First-principles data

* RbLiO [Pnma]: optB86b-vdW (remark: with a line 70% as strong at 314 cm⁻¹) strongest Raman line above 50 cm⁻¹ 511 cm⁻¹
* Na2MoO4 [Fd-3m]: r2SCAN (remark: with a line 96% as strong at 309 cm⁻¹) strongest Raman line above 50 cm⁻¹ 910 cm⁻¹
* layered lithium cobalt oxide [R3̄m]: r²SCAN+U (remark: with a line 81% as strong at 505 cm⁻¹) strongest Raman line above 50 cm⁻¹ 613 cm⁻¹
* Mg₃MoO₆ [R3]: r²SCAN+rVV10 strongest Raman line above 50 cm⁻¹ 795 cm⁻¹, scattering efficiency of the strongest Raman line above 50 cm⁻¹ 328.0 10⁻⁹ per cm and steradian, scattering efficiency of all the Raman lines above 50 cm⁻¹, longitudinal ones aside 1084.6 10⁻⁹ per cm and steradian, share of the strongest Raman line in the spectrum's area 30 %, highest vibration at Γ, without the longitudinal shift 795 cm⁻¹